Calculated properties

At the r²SCAN+U level, CsIn2NpI6 (R3) shows a mean Bader charge (Cs) of 0.85 e, a mean Bader charge (In) of 0.66 e, a mean Bader charge (Np) of 1.85 e and a mean Bader charge (I) of -0.67 e.